Simulation summary

Si0.5Ge0.5(100)-(2×1) with one H per dimer atom, after adsorption of 1.6 HCl per nm², removal of one surface atom as SiH2(g), 1.23 nm² slab cell
functional: HSE06//r2SCAN+rVV10
remark: not checked against measurements; a rebuilt layer, which a real surface needn't reach; an upper bound; one random arrangement of the alloy
minimum removal energy over the sites sampled, any ligands coming from the surface: 4.30 eV

OH-terminated a-InGaZnO4 (rearranged) after substitution of Br for 5.2 OH per nm², removal of one surface atom as ZnBr2(g), 1.16 nm² slab cell
functional: rev-vdW-DF2//r2SCAN+rVV10
remark: not checked against measurements; a rebuilt layer, which a real surface needn't reach; an upper bound; one patch of a glass that a learned potential made
minimum removal energy over the sites sampled, any ligands coming from the surface: 2.69 eV

Si(100) 2×1 with each dimer OH-capped on one atom and H-capped on the other, the OH-capped atoms all on the same side of the row, and 0.8 Cl per nm² substituted for OH, removal of one surface atom as SiCl(g), 1.18 nm² slab cell
functional: RPBE//r2SCAN+rVV10
remark: not checked against measurements; an upper bound
minimum removal energy over the sites sampled, any ligands coming from the surface: 5.22 eV

α-cristobalite SiO2(101) with 4.9 F per nm², after replacing 1.8 O per nm² by 2 F each, removal of one surface atom as SiF4(g), 1.63 nm² cell
functional: rev-vdW-DF2//r2SCAN+rVV10
remark: not checked against measurements; an upper bound
minimum removal energy over the sites sampled, any ligands coming from the surface: 2.39 eV

Mo(110) surface carrying 4.8 adsorbed fluorine atoms per nm², with no termination before adsorption, removal of one surface atom as Mo(g), 0.84 nm² slab cell
functional: RPBE//r2SCAN+rVV10
remark: not checked against measurements; an upper bound
minimum removal energy over the sites sampled, any ligands coming from the surface: 5.53 eV

O-covered TiN(100) at a coverage of 5.6 O atoms/nm², starting from the clean surface, removal of one surface atom as TiO2(g), 0.71 nm² slab cell
functional: r2SCAN+rVV10
remark: not checked against measurements; a rebuilt layer, which a real surface needn't reach; an upper bound
minimum removal energy over the sites sampled, any ligands coming from the surface: 10.36 eV

initially pristine wurtzite ZnO(10-10) with HCl adsorbed at 4.5 nm⁻², removal of one surface atom as ZnCl2(g), 1.34 nm² slab cell
functional: RPBE//r2SCAN+rVV10
remark: not checked against measurements; an upper bound
minimum removal energy over the sites sampled, any ligands coming from the surface: 1.85 eV

pristine monoclinic HfO2(-111) slab after swapping 1.5 O atoms per nm² for 2 Br atoms each, removal of one surface atom as HfBr4(g), 1.31 nm² slab cell
functional: HSE06//r2SCAN+rVV10
remark: not checked against measurements; an upper bound
minimum removal energy over the sites sampled, any ligands coming from the surface: 7.45 eV